r²SCAN+rVV10 run on C12H18FeO6Sn (P-1) finished: electron occupation of the 3d subshell per iron atom = 7.0, occupied Fe 3d band center relative to the valence band maximum = -2.01 eV, electron occupation of the 5s subshell per tin atom = 1.2, occupied Sn 5s band center relative to the valence band maximum = -5.98 eV, electron occupation of the 5p subshell per tin atom = 1.4, occupied Sn 5p band center relative to the valence band maximum = -3.83 eV